Simulation summary

Within r2SCAN+D3(BJ), Zr2Sn3PtSe6Te6 (Cm) is found to have a calculated E_gap of 0.00 eV.
Within AM05, the (010) facet of PdZn5 (Cmmm) (d_slab = 17.3 Å) is found to have a calculated E_gap of 0.00 eV.
Ru-site W in ruthenium dinitride (Pnnm) (on 1 of 8 sublattice sites) was studied in optB86b-vdW, where its mean density of states in a window of roughly ±0.4 eV centred on E_F equals 0.407 states/eV per atom.
The (100) surface of LiInS2 (Pna21) (3.4 Å film) was studied in optB88-vdW, where its electron affinity (EA) equals 3.93 eV.
Within LAK, Pb3CdS4 (Pm-3m) is found to have a mean density of states in a window of roughly ±0.4 eV centred on E_F of 0.085 states/eV per atom.
orthorhombic zinc tin nitride (Pna2_1) was studied in r²SCAN, where its average volume per atom equals 13.5 Å3/atom.
The (001) facet of MnIr2Ni6 (P-1) (d_slab = 10.8 Å) was studied in DFT-LDA (remark: not the ground state), where its work function equals 4.75 eV.
A neutral Ag vacancy (site 3 of 7) in AuAg14Bi (Amm2) (32-atom cell) was studied in r²SCAN, where its average nearest-neighbor outward relaxation at the defect site equals -0.026 Å and its max. displacement of host atoms equals 0.167 Å.
Within HSE, MgCdHf2Pt3 (Pm) is found to have an average volume per atom of 18.8 Å3/atom.
Within GGA-PBEsol, the (001) facet of iron trialuminide (P4_2/mnm) (d_slab = 12.6 Å) is found to have a VBM depth below vacuum of 3.93 eV.
Neutral interstitial Nb in TaNb2MoS8 (P-6m2) (48-atom supercell) was studied in HSE06+D3(BJ), where its mean density of states in a window of roughly ±0.4 eV centred on E_F equals 0.180 states/eV per atom, its spin polarisation in the vicinity of the Fermi level equals -25.18 %, its net magnetic moment of the simulation cell (spin only) equals 3.905 μB and its maximum local spin moment equals 0.597 μB.
Within GGA-PBEsol, the (100) surface of Rb2PdH4 (P42/mnm) (5.8 Å film) is found to have a calculated E_gap of 3.07 eV.